Computed values

With PET-OMat-S (machine-learned potential), we obtain for rhombohedral Y₂ZnPd₃ (space group R3̄m, rhombohedral) a bulk modulus of 99 GPa.
Calculations on tetragonal TiWCu (space group I4mm, tetragonal) with SevenNet-l3i5 (machine-learned potential) (remark: doubtful: it relaxed to a cell whose proportions differ from the given one's by over 8%) yield a bulk modulus of 122 GPa.
With PET-MAD-S 1.6 (machine-learned potential), we obtain for monoclinic Ra₂LaBiO₆ (space group C2/m, monoclinic) a bulk modulus of 111 GPa.
With PBEsol, we obtain for tetragonal Ba₄PTe₂I (space group I4/mmm, tetragonal) a bulk modulus of 30 GPa.